{"compound": "Ti₃Ru", "space_group": "Immm", "method": "MACE-MPA-0 (machine-learned potential)", "shear modulus (Hill average) [GPa]": 66.92, "Young's modulus (Hill average) [GPa]": 176.4, "Poisson's ratio (Hill average)": 0.318, "longitudinal speed of sound in a polycrystal [km/s]": 6.207, "transverse speed of sound in a polycrystal [km/s]": 3.206, "elastic Debye temperature [K]": 427.7}
{"compound": "CaGa₂Te₄", "space_group": "Cccm", "method": "PET-OMat-S (machine-learned potential)", "shear modulus (Hill average) [GPa]": 12.93, "Young's modulus (Hill average) [GPa]": 32.74, "highest zone-centre vibration of the computed cell [cm⁻¹]": 226.6, "Poisson's ratio (Hill average)": 0.266, "longitudinal speed of sound in a polycrystal [km/s]": 2.828, "transverse speed of sound in a polycrystal [km/s]": 1.597}
{"compound": "BaMgTe₂", "space_group": "R3̄m", "method": "PET-OMAD-S (machine-learned potential)", "shear modulus (Hill average) [GPa]": 18.70, "Young's modulus (Hill average) [GPa]": 48.23, "elastic constant C11 [GPa]": 58.23, "elastic constant C12 [GPa]": 26.71, "elastic constant C13 [GPa]": 26.96, "elastic constant C33 [GPa]": 66.45}
{"compound": "Ca₄TeSeF₄", "space_group": "Cmmm", "method": "PET-MAD-S 1.6+D3(BJ) (machine-learned potential)", "shear modulus (Hill average) [GPa]": 34.71, "Young's modulus (Hill average) [GPa]": 87.69, "highest zone-centre vibration of the computed cell [cm⁻¹]": 384.0, "energy of mixing from Ca2TeF2 and Ca2SeF2 in the I4/mmm structure [meV/atom]": 7.244, "Poisson's ratio (Hill average)": 0.263, "longitudinal speed of sound in a polycrystal [km/s]": 5.192}
{"compound": "LiFeHf₂O₆", "space_group": "R3", "method": "Hartree-Fock", "shear modulus (Hill average) [GPa]": 84.23, "Young's modulus (Hill average) [GPa]": 214.5, "elastic constant C11 [GPa]": 311.0, "elastic constant C12 [GPa]": 125.9, "elastic constant C13 [GPa]": 74.51, "elastic constant C33 [GPa]": 263.0}
{"compound": "ordered Zr₀.₅Ti₀.₅ZnSi₂", "space_group": "P4mm", "method": "PET-OMAD-S (machine-learned potential)", "shear modulus (Hill average) [GPa]": 80.54, "Young's modulus (Hill average) [GPa]": 197.4, "elastic constant C11 [GPa]": 231.6, "elastic constant C12 [GPa]": 93.29, "elastic constant C13 [GPa]": 67.39, "elastic constant C33 [GPa]": 175.5}
{"compound": "YSeO", "space_group": "Cmce", "method": "PBEsol", "shear modulus (Hill average) [GPa]": 46.51, "Young's modulus (Hill average) [GPa]": 121.4, "Poisson's ratio (Hill average)": 0.305, "longitudinal speed of sound in a polycrystal [km/s]": 5.340, "transverse speed of sound in a polycrystal [km/s]": 2.829, "elastic Debye temperature [K]": 362.5}
{"compound": "Sr2SnS3", "space_group": "C2/c", "method": "PBEsol", "shear modulus (Hill average) [GPa]": 28.59, "Young's modulus (Hill average) [GPa]": 72.33, "Poisson's ratio (Hill average)": 0.265, "longitudinal speed of sound in a polycrystal [km/s]": 4.637, "transverse speed of sound in a polycrystal [km/s]": 2.622, "elastic Debye temperature [K]": 293.2}
{"compound": "KNa₂InCl₆", "space_group": "R3̄", "method": "PBEsol", "shear modulus (Hill average) [GPa]": 8.65, "Young's modulus (Hill average) [GPa]": 22.62, "elastic constant C11 [GPa]": 29.40, "elastic constant C12 [GPa]": 13.47, "elastic constant C13 [GPa]": 14.53}
{"compound": "BeCuAgGeTe₄", "space_group": "I4̄", "method": "HSE06", "shear modulus (Hill average) [GPa]": 23.54, "Young's modulus (Hill average) [GPa]": 61.14, "highest zone-centre vibration of the computed cell [cm⁻¹]": 449.0, "energy of mixing from BeCu2GeTe4 and BeAg2GeTe4 in the I-42m structure [meV/atom]": 7.688, "Poisson's ratio (Hill average)": 0.299, "longitudinal speed of sound in a polycrystal [km/s]": 3.758}
{"compound": "WIrTiAl", "space_group": "F-43m", "method": "MACE-MPA-0 (machine-learned potential)", "shear modulus (Hill average) [GPa]": 38.62, "Young's modulus (Hill average) [GPa]": 109.5, "elastic constant C11 [GPa]": 242.1, "elastic constant C12 [GPa]": 209.7, "elastic constant C44 [GPa]": 68.09, "Poisson's ratio (Hill average)": 0.417}
{"compound": "RbSbTe₂", "space_group": "R3̄m", "method": "PBEsol", "shear modulus (Hill average) [GPa]": 15.84, "Young's modulus (Hill average) [GPa]": 40.07, "elastic constant C11 [GPa]": 51.29, "elastic constant C12 [GPa]": 13.37, "elastic constant C13 [GPa]": 19.64}
{"compound": "Ir₄Mg₄AlB", "space_group": "C2/m", "method": "PET-OMAD-S (machine-learned potential)", "shear modulus (Hill average) [GPa]": 56.33, "Young's modulus (Hill average) [GPa]": 148.2, "Poisson's ratio (Hill average)": 0.316, "longitudinal speed of sound in a polycrystal [km/s]": 4.657, "transverse speed of sound in a polycrystal [km/s]": 2.417, "elastic Debye temperature [K]": 322.6}
{"compound": "calcite lutetium borate", "method": "PBEsol", "shear modulus (Hill average) [GPa]": 66.06, "Young's modulus (Hill average) [GPa]": 173.6, "elastic constant C11 [GPa]": 294.0, "elastic constant C12 [GPa]": 126.5, "elastic constant C13 [GPa]": 111.2, "elastic constant C33 [GPa]": 172.0}
{"compound": "ordered Cd₀.₅Hg₀.₅Te₀.₅Se₀.₅", "space_group": "Cm", "method": "PET-MAD-S 1.6 (machine-learned potential)", "shear modulus (Hill average) [GPa]": 13.26, "Young's modulus (Hill average) [GPa]": 36.02, "Poisson's ratio (Hill average)": 0.358, "longitudinal speed of sound in a polycrystal [km/s]": 2.992, "transverse speed of sound in a polycrystal [km/s]": 1.407, "elastic Debye temperature [K]": 148.2}
{"compound": "Ba₃TiSn₂O₉", "space_group": "P3̄m1", "method": "SevenNet-l3i5 (machine-learned potential)", "shear modulus (Hill average) [GPa]": 92.43, "Young's modulus (Hill average) [GPa]": 229.3, "elastic constant C11 [GPa]": 273.0, "elastic constant C12 [GPa]": 86.39, "elastic constant C13 [GPa]": 82.22, "elastic constant C33 [GPa]": 278.4}
{"compound": "TiCuAl₂", "space_group": "P4/mmm", "method": "PET-OMat-S (machine-learned potential)", "shear modulus (Hill average) [GPa]": 70.58, "Young's modulus (Hill average) [GPa]": 175.5, "elastic constant C11 [GPa]": 186.5, "elastic constant C12 [GPa]": 70.39, "elastic constant C13 [GPa]": 84.32, "elastic constant C33 [GPa]": 174.9}
{"compound": "ordered Sc₀.₇₅Al₀.₂₅N", "space_group": "Cmmm", "method": "PBEsol", "shear modulus (Hill average) [GPa]": 159.8, "Young's modulus (Hill average) [GPa]": 385.9, "Poisson's ratio (Hill average)": 0.207, "longitudinal speed of sound in a polycrystal [km/s]": 10.04, "transverse speed of sound in a polycrystal [km/s]": 6.101, "elastic Debye temperature [K]": 915.5}
{"compound": "ordered YSc₀.₅Ga₀.₅N₂", "space_group": "Pmmm", "method": "PET-MAD-S 1.6 (machine-learned potential)", "shear modulus (Hill average) [GPa]": 112.4, "Young's modulus (Hill average) [GPa]": 276.0, "Poisson's ratio (Hill average)": 0.228, "longitudinal speed of sound in a polycrystal [km/s]": 7.515, "transverse speed of sound in a polycrystal [km/s]": 4.463, "elastic Debye temperature [K]": 628.7}
{"compound": "Rb₃SeO₄F", "space_group": "P4̄3m", "method": "SevenNet-0 (machine-learned potential)", "shear modulus (Hill average) [GPa]": 11.07, "Young's modulus (Hill average) [GPa]": 28.84, "elastic constant C11 [GPa]": 35.52, "elastic constant C12 [GPa]": 18.86, "elastic constant C44 [GPa]": 13.39, "Poisson's ratio (Hill average)": 0.303}
{"compound": "TiTa2Nb5", "space_group": "I4/mmm", "method": "PET-OMat-S (machine-learned potential)", "shear modulus (Hill average) [GPa]": 19.25, "Young's modulus (Hill average) [GPa]": 55.59, "elastic constant C11 [GPa]": 209.3, "elastic constant C12 [GPa]": 140.0, "elastic constant C13 [GPa]": 141.6, "elastic constant C33 [GPa]": 210.1}
{"compound": "Al₂SeSTe", "space_group": "Cc", "method": "PBEsol", "shear modulus (Hill average) [GPa]": 18.39, "Young's modulus (Hill average) [GPa]": 44.69, "Poisson's ratio (Hill average)": 0.215, "longitudinal speed of sound in a polycrystal [km/s]": 3.706, "transverse speed of sound in a polycrystal [km/s]": 2.233}
{"compound": "Ti4WCu3", "space_group": "P4/mmm", "method": "MACE-MPA-0 (machine-learned potential)", "shear modulus (Hill average) [GPa]": 45.75, "Young's modulus (Hill average) [GPa]": 122.3, "elastic constant C11 [GPa]": 168.1, "elastic constant C12 [GPa]": 119.2, "elastic constant C13 [GPa]": 103.8, "elastic constant C33 [GPa]": 141.6}
{"compound": "ordered GeS₀.₆Se₀.₄", "space_group": "R3̄m", "method": "r2SCAN", "shear modulus (Hill average) [GPa]": 49.06, "Young's modulus (Hill average) [GPa]": 117.8, "elastic constant C11 [GPa]": 125.2, "elastic constant C12 [GPa]": 30.08, "elastic constant C13 [GPa]": 41.87, "elastic constant C33 [GPa]": 112.4}